DFT results

polar Pca2₁ phase of Hf0.5Zr0.5O2 with 6.25 cat.% Ge, biaxially strained (-3%) (001) film, single Hf15Zr15Ge2O64 SQS, coherent polarization reversal by exchange of the polar and nonpolar spacer layers | DFT-PBEsol (remark: not checked against measurements) | polarisation switching barrier: 55.8 meV per formula unit | reaction energy of polarization switching, E_final − E_initial, without dopant rearrangement: 1.5 meV per formula unit | half the switched polarization along c: 57.5 μC/cm²
bare Cu(111), reaction Ru(EtCp)2 → Ru(EtCp)* + EtCp* (Ru(EtCp)2 = bis(ethylcyclopentadienyl)ruthenium) at a full inhibitor layer of hexanethiol (bound by HexSH → C6H13S* + ½ H2; 6.1 per nm²), 1.48 nm² cell, gas at 10 Pa | transition-state theory on optB88-vdW//r2SCAN+rVV10 (remark: not checked against measurements; from a constrained structure, not a true saddle; the inhibitors move aside, over an unknown barrier; with estimated vibrations) | base-10 logarithm of the unimolecular rate constant from the adsorbed state in s⁻¹ at 250 °C: -100.0
water-solvated cation C2H4N3⁺, singlet, protonated at ring N ×2; ligand, in any protonation state: 1,2,4-triazole | B3LYP-D4/C-PCM with no outer waters | N–H bond length for the most positively charged H: 1.023 angstrom | zero-point vibrational energy (ZPVE): 191.7 kJ mol⁻¹
HfO4Si [I4_1/amd, no. 141], Si vacancy (V_Si), charge -1, spin 1/2, about C1 symmetry, nucleus: O with 2 Hf at 1.95 to 1.96 Å, 2.49 Å from the atom with the most spin | PBEsol on HSE06 geometries (remark: the sign means little, as η is near 1) | electric quadrupole interaction constant eQV_zz/h of O-17: -0.52 MHz
gas-phase dissociative ionization e⁻ + ZnEt(NiPr2) → ZnEt⁺ + NiPr2 + 2 e⁻ | ωB97M-V//ωB97X-D3(BJ) (remark: not checked against measurements) | 0 K thermochemical threshold energy: 10.04 eV
non-crystalline InGaZnO4, O atom (neighbours Ga at 1.97 Å (which has 4 O), Zn at 2.03 Å (5 O), In at 2.09 Å (5 O), In at 2.33 Å (4 O); 2.39 Å from the defect) at an O vacancy (charge 0; the missing O was bonded to 1 In, 2 Ga and 1 Zn; nearest metals In at 1.6 Å, Zn at 2.0 Å, Ga at 2.3 Å, Ga at 2.5 Å and Ga at 2.8 Å) | r2SCAN with a full core hole (remark: such values missed their lab check; a learned potential made the glass) | O K-edge absorption onset shift relative to the same atom without the defect: 0.08 eV | O K-edge XAS spectral centroid relative to that of the same atom in the absence of the defect: 0.61 eV
H-terminated Si(110) (one H per top Si atom) with 2.4 HCl per nm² adsorbed, 1.25 nm² supercell | r2SCAN+rVV10 (remark: a rebuilt layer, which a real surface needn't reach) | mean Bader charge of lifted surface Si bonded to 2 Cl from the added atoms, before modification: 0.67 e | avg. d(Si–Si) of intact backbonds before modification (lifted surface Si bound to 2 added Cl): 2.344 angstrom | Si–Si distance following modification, averaged over the intact back bonds of a lifted surface Si carrying 2 added Cl: 2.338 angstrom
single gas-phase pair of neutral Be and Mo atoms, state: lowest found, energy reference: free atoms | scalar-relativistic PBE0 (remark: not checked against measurements) | interatomic potential energy U(r) at r = 0.35 Å: 1020.1 eV | interatomic potential energy U(r) at r = 0.4 Å: 720.5 eV | interatomic potential energy U(r) at r = 0.45 Å: 520.4 eV | interatomic potential energy U(r) at r = 0.5 Å: 384.5 eV | interatomic potential energy U(r) at r = 0.6 Å: 222.8 eV | interatomic potential energy U(r) at r = 0.7 Å: 135.6 eV